Computed values

BaZrV$_{2}$O$_{8}$ (No. 164), p-type conduction / r2SCAN + spin-orbit coupling / maximum S²σ/τ at 300 K 8.2 ×10¹⁰ W/(m K² s) / maximum S²σ/τ at 600 K 25 ×10¹⁰ W/(m K² s) / maximum S²σ/τ at 900 K 35 ×10¹⁰ W/(m K² s)
ordered Ba$_{0.5}$Sr$_{0.5}$TiO$_{3}$ (No. 123), p-type conduction / HSE06 + spin-orbit coupling / maximum S²σ/τ at 300 K 33 ×10¹⁰ W/(m K² s) / maximum S²σ/τ at 600 K 68 ×10¹⁰ W/(m K² s) / maximum S²σ/τ at 900 K 92 ×10¹⁰ W/(m K² s)
2H-SiC (P63mc), holes / HSE06 + spin-orbit coupling / maximum S²σ/τ at 300 K 11 ×10¹⁰ W/(m K² s) / maximum S²σ/τ at 600 K 35 ×10¹⁰ W/(m K² s) / maximum S²σ/τ at 900 K 64 ×10¹⁰ W/(m K² s)
GaS$_{2}$ (No. 2), p-type conduction / HSE06 + spin-orbit coupling / maximum S²σ/τ at 300 K 15 ×10¹⁰ W/(m K² s) / maximum S²σ/τ at 600 K 24 ×10¹⁰ W/(m K² s) / maximum S²σ/τ at 900 K 28 ×10¹⁰ W/(m K² s)
Na$_{2}$NiO$_{2}$ (No. 36), p-type conduction / r2SCAN+U + spin-orbit coupling / maximum S²σ/τ at 300 K 37 ×10¹⁰ W/(m K² s) / maximum S²σ/τ at 600 K 52 ×10¹⁰ W/(m K² s) / maximum S²σ/τ at 900 K 57 ×10¹⁰ W/(m K² s)
La$_{2}$ScRhO$_{6}$ (No. 14), electrons as charge carriers / HSE06 + spin-orbit coupling / maximum S²σ/τ at 300 K 24 ×10¹⁰ W/(m K² s) / maximum S²σ/τ at 600 K 51 ×10¹⁰ W/(m K² s) / maximum S²σ/τ at 900 K 69 ×10¹⁰ W/(m K² s)
forsterite (Mg$_{2}$SiO$_{4}$) (No. 62), p-type conduction / HSE06 + spin-orbit coupling / maximum S²σ/τ at 300 K 6.9 ×10¹⁰ W/(m K² s) / maximum S²σ/τ at 600 K 14 ×10¹⁰ W/(m K² s) / maximum S²σ/τ at 900 K 17 ×10¹⁰ W/(m K² s)
In$_{4}$SnS$_{8}$ (No. 160), electrons as charge carriers / r2SCAN + spin-orbit coupling (remark: The undoped crystal's own electrons and holes change the coefficient by 10 μV/K or more up to 10¹⁸ per cm³ at 900 K, and the second set's often at heavier doping and lower temperature too. Those values hang on the gap, and on giving electrons and holes the same relaxation time. r2SCAN usually makes a gap too narrow. HSE06 gives these bands a gap of 1.26 eV) / maximum S²σ/τ at 300 K 1.6 ×10¹⁰ W/(m K² s) / maximum S²σ/τ at 600 K 4.3 ×10¹⁰ W/(m K² s) / maximum S²σ/τ at 900 K 7.7 ×10¹⁰ W/(m K² s)